Ag4Ga4La3 (Immm, #71)
functional: DFT-r2SCAN
La 5d PDOS per atom integrated over occupied states: 2.1
lanthanum 5d band centre (filled states only, Fermi level at zero): -2.07 eV
La 4f PDOS per atom integrated over occupied states: 0.1
lanthanum 4f band centre (filled states only, Fermi level at zero): -1.46 eV
Ag 4d PDOS per atom integrated over occupied states: 9.7
silver 4d band centre (filled states only, Fermi level at zero): -5.17 eV

Li4CdSn2S7 (Cc)
functional: DFT-r2SCAN
occupied S 3p band center relative to the valence band maximum: -1.52 eV